r²SCAN+rVV10 gives IrMoO5 (space group P2_1/c) a calculated density of 7.72 g/cc, a formation energy ΔEcp relative to the most competing phases of 40 meV per atom, an E_coh of 5.56 eV atom⁻¹ and a DOS(EF) of 0.27 per eV per atom.

r2SCAN predicts that the LaHg2(0001) surface (space group P6/mmm) has a surface energy of 0.83 J m⁻².

r2SCAN gives Zn2MoTc2N6 (space group Cm) a formation energy per atom of -0.23 eV atom⁻¹.

r2SCAN predicts that Fe2CoNi2Pt (space group P4/mmm) has a bulk modulus B of 206 GPa.

r2SCAN predicts that Gd2MoO5 (space group P2/m) has a formation energy per atom of -3.16 eV atom⁻¹.

r²SCAN+U gives La5Mo2O12 (space group C2) a modulus of elasticity in shear of 51 GPa and an elastic modulus of 135 GPa.

HSE06 predicts that ScOsO4 (space group I4_1md) has a calculated minimum direct energy gap of 1.65 eV and a calculated E_gap with SO coupling of 1.54 eV.

r²SCAN with spin-orbit coupling in second variation gives ThFe (space group Cmcm) a μ_orb of the most magnetic atom (r2SCAN) of 0.006 μ_B.

r²SCAN+rVV10 gives Si2Bi2Se (space group Cm) a calculated density of 6.39 g/cc, a formation energy ΔEcp relative to the most competing phases of 89 meV per atom, an E_coh of 3.56 eV atom⁻¹ and a DOS(EF) of 0.16 per eV per atom.

r2SCAN gives ScGaN2 (space group P3m1) a bulk modulus B of 179 GPa.

r2SCAN predicts that Au3GaO4 (space group C2) has a formation energy ΔEcp relative to the most competing phases of 85 meV per atom.

r2SCAN gives Ca2AgTaO6 (space group P2_1/m) a formation energy per atom of -2.50 eV atom⁻¹.

r²SCAN+DMFT at 600 K with a fixed double counting, paramagnetic predicts that FeAl2 (space group Fd-3m) (double counting: fixed, bands: r2scan, kelvin: 600) has a DMFT bandgap Eg in the PM phase of 0.0 eV, a DMFT mass enhancement 1/Z of 1.40, an electronic specific heat coefficient γ per formula unit from dynamical mean-field theory of 6.3 mJ/(mol K²), a largest screened local moment along one axis from paramagnetic DMFT of 0.30 μ_B and a max. local √⟨m_z²⟩ (DMFT) of 1.66 μ_B.

r²SCAN+U gives AgV2O5 (space group Pnma) a calculated density of 4.36 g/cc and a formation energy ΔEcp relative to the most competing phases of 11 meV per atom.

r²SCAN+rVV10 gives the MgSO4·5H2O(11-1) surface (space group P-1) a surface energy of 0.42 J m⁻².

r2SCAN gives Y3MoN5 (space group Pnma) a formation energy per atom of -1.49 eV atom⁻¹.